compound & case & theory & remark & result \\
\hline
SiF$_{2}$ on the Si-terminated ZrSi$_{2}$(021) surface (axes c < a < b) & - & optB88-vdW//rev-vdW-DF2 & the same calculation in rev-vdW-DF2 missed its lab check & E$_{ad}$ (negative = bound) -2.03 eV; E$_{form}$ (ref. HF(g), SiH$_{4}$(g), H$_{2}$(g)) -3.23 eV \\
amorphous InGaZnO4 & hydroxyl's O at interstitial H (charge +1) & LAK with a full core hole on r2SCAN geometries & such values missed their lab check; a learned potential made the glass; some sites aren't minima in HSE06; some sites include a lasting rearrangement of the glass & ⟨E$_{onset}$⟩ of the O K edge (mean of 4 sites coordinated to 2 In, σ$_{abs}$ = 0.25 Mb, broadening 1 eV, aligned to exp. ZnO peak) 533.10 eV; mean E$_{onset}$ at the O K edge (7 sites bonded to 2 In + 1 Ga, threshold 0.25 Mb, broadening 1 eV, calibrated to expt. ZnO peak) 533.57 eV; mean E$_{onset}$ at the O K edge (9 sites bonded to 1 In + 1 Ga, threshold 0.25 Mb, broadening 1 eV, calibrated to expt. ZnO peak) 533.42 eV \\
Si adatom on the Si/W-terminated (103) surface of C11b WSi$_{2}$ & non-reconstructed surface & PBEsol + transition-state theory with r2SCAN vibrations & the same calculation in r2SCAN missed its lab check on pure metals' adatoms; this ideal face wouldn't be stable in equilibrium & log10 of the defect diffusion coefficient along [010] in cm²/s at 300 °C -7.2 \\
SiH3SiH2SiH2 adsorbed on Si-terminated PtSi(011) (axes b < a < c) precovered with 4.4 PF3 per nm² & slab cell with a surface area of 1.58 nm² & rev-vdW-DF2 & an adsorbed state may be short-lived; the layer has a lower arrangement that the search missed; the search may have missed a lower arrangement of the layer & q$_{ads}$ (Bader) 0.12 e; ΔΦ (after minus before adsorption) -0.14 eV; highest adsorbate normal-mode frequency (harmonic approximation) 2167 1/cm \\